Simulation summary

* Cs2Mg3Te4 (cesium magnesium telluride) (Ibam, no. 72): r2SCAN+rVV10 magnetic moment 0.00 Bohr magnetons per atom
* Ca-Ni-Zn compound CaNiZn (P-62m, no. 189): DFT (r2SCAN) magnetic moment 0.00 Bohr magnetons per atom
* SnO(SO4) (Pnma, no. 62): hybrid DFT (HSE06) magnetic moment 0.00 Bohr magnetons per atom
* BaNb8O14 (barium niobium oxide) (Pbam, no. 55): DFT (r2SCAN) magnetic moment 0.00 Bohr magnetons per atom
* jeppeite (potassium hexatitanate) (C2/m, no. 12): r2SCANh magnetic moment 0.00 Bohr magnetons per atom
* K2Na3SiP3 (Pnma): HSE06+D3 magnetic moment 0.00 Bohr magnetons per atom
* Fe-Ga compound Fe8Ga (I4/mmm, no. 139): DFT (r2SCAN) magnetic moment 2.32 Bohr magnetons per atom
* Ag-Au compound Ag7Au2 (P-31m, no. 162): DFT (r2SCAN) magnetic moment 0.00 Bohr magnetons per atom
* La6In2O (lanthanum indium oxide) (Fm-3m, no. 225): DFT (PBEsol) magnetic moment 0.00 Bohr magnetons per atom
* Y4NiMn3O12 (P-1): DFT (r2SCAN) magnetic moment 0.65 Bohr magnetons per atom
* double perovskite Sr2NdBiO6: hybrid DFT (HSE06) (remark: 4f moments left out) magnetic moment 0.00 Bohr magnetons per atom
* Ba3(BO3)P (P63/mmc, no. 194): DFT (r2SCAN) magnetic moment 0.00 Bohr magnetons per atom
* Ni7SbAs2 (I4/mmm): DFT (r2SCAN) magnetic moment 0.00 Bohr magnetons per atom
* YCuTe2 (P3m1): r2SCAN+rVV10 magnetic moment 0.00 Bohr magnetons per atom
* Y-Zr-Sn compound YZr2Sn (Cmcm, no. 63): r2SCAN+rVV10 magnetic moment 0.00 Bohr magnetons per atom
* ZnFeGaO4 (Imma): DFT (r2SCAN) magnetic moment 0.00 Bohr magnetons per atom
* Ca3Au4 (R-3): r2SCAN+rVV10 magnetic moment 0.00 Bohr magnetons per atom
* Ruddlesden-Popper barium orthostannate: r2SCAN0 magnetic moment 0.00 Bohr magnetons per atom
* TiGeO4 (Cmmm, no. 65): DFT (r2SCAN) magnetic moment 0.00 Bohr magnetons per atom
* magnesium antimonate (P-31m, no. 162): hybrid DFT (HSE06) magnetic moment 0.00 Bohr magnetons per atom
* Na6GaGe2 (sodium gallium germanide) (R-3m, no. 166): r2SCAN+rVV10 magnetic moment 0.00 Bohr magnetons per atom
* Zr5Ga4 (P63/mcm): DFT (PBEsol) magnetic moment 0.00 Bohr magnetons per atom
* Na3BiO4 (sodium bismuth oxide) (P2/c, no. 13): DFT (r2SCAN) magnetic moment 0.00 Bohr magnetons per atom
* FeCo4Al5 (P4/mmm): DFT (r2SCAN) magnetic moment 0.00 Bohr magnetons per atom